Calculated properties

the CH₃CH₂CH/Ru(0001) adsorption system was studied in r²SCAN+rVV10//rev-vdW-DF2 (remark: the same calculation in rev-vdW-DF2 missed its lab check), where its formation energy (against CH4(g) and H2(g)) equals 1.53 eV.
Within r²SCAN+rVV10//rev-vdW-DF2, SiHOH adsorbed on Mo(321) (remark: the same calculation in rev-vdW-DF2 missed its lab check; some starts fell apart, so it may be short-lived) is found to have a formation energy (against H2O(g), SiH4(g) and H2(g)) of -3.19 eV.